{"formula": "LiH3S2", "sg": "C2/m, #12", "xc": "HSEsol", "calculated energy gap [eV]": 5.03}
{"formula": "GaAl5P4Sb2", "sg": "Cm, #8", "xc": "PBEsol", "calculated energy gap [eV]": 0.00}
{"formula": "MgSnSi2O6 (001)", "sg": "C2/c, #15", "case": "10.3 Å thick layer", "xc": "HSE06", "calculated energy gap [eV]": 3.96}
{"formula": "ZrCrAlC", "sg": "P-6m2", "case": "(11-20) surface, 6.1 Å film", "xc": "HSE06", "calculated energy gap [eV]": 0.00}
{"formula": "Y2PTe", "sg": "P63/mmc", "case": "(11-20) surface, 10.1 Å film", "xc": "r2SCAN+SOC", "calculated energy gap [eV]": 0.00}
{"formula": "La4CoBi2", "sg": "I4/mmm", "case": "(100) surface, 9.9 Å film", "xc": "HSE06", "calculated energy gap [eV]": 0.00}
{"formula": "CaCu2Al", "sg": "R3m", "case": "(11-20) surface, 6.3 Å film", "xc": "PBEsol", "calculated energy gap [eV]": 0.00}
{"formula": "YAg2In intermetallic", "sg": "Fm-3m, #225", "case": "(110) slab, 4.9 Å thick layer", "xc": "HISS", "calculated energy gap [eV]": 0.00}
{"formula": "ZrRuCoGa intermetallic", "sg": "F-43m, #216", "xc": "r2SCAN", "calculated energy gap [eV]": 0.00}
{"formula": "Co3Ni5 intermetallic", "sg": "Cmmm, #65", "xc": "LDA", "calculated energy gap [eV]": 0.00}
{"formula": "LaSc3As4Te4", "sg": "Pm, #6", "xc": "CAM-B3LYP", "remark": "doubtful", "calculated energy gap [eV]": 2.42}
{"formula": "Ta2W2S7Se", "sg": "Cm", "case": "sheet, 1 layer", "xc": "r2SCAN+D3(BJ)", "calculated energy gap [eV]": 0.18}